Simulation summary

1. BiTe (bismuth monotelluride) in P-3m1, strontium on the bismuth site (site 3 of 3), substitution level 1/18: MACE-MPA-0 (machine-learned potential) (remark: doubtful: it includes the strain energy of another functional's geometry) substitution energy -1.0 eV
2. InAsS₄ in I-4, zinc on the indium site, substitution level 1/5: PBEsol (remark: doubtful: the moment doesn't fit the electron count, so bands are partly filled on this k-mesh) net spin moment of the cell 0.533 μB, largest spin moment on one atom 0.040 μB
3. In5Al2As7 in P1: HSE06 calculated widest gap near the Fermi level 1.004 eV, calculated gap between filled and empty levels 1.004 eV
4. (100) ordered Zr₀.₅Ti₀.₅Si₂ surface in Pmma, film 7.2 angstroms in thickness: LDA (remark: doubtful: it includes the strain energy of another functional's geometry) surface energy 1.9 J/m2